Task: estimate the optB88-vdW result for a neutral oxygen vacancy defect (next to 1 W) in ordered W₀.₅Mo₀.₅O₃ in P4mm (relative to the pure elements, supercell of 32 atoms) (remark: doubtful: it includes the strain energy of another functional's geometry).
Answer: formation energy 3.41 eV

Task: estimate the LAK result for Al3 As2 In3 P4 in Cm.
Answer: harmonic average of the effective mass of holes over crystal directions 0.355 mₑ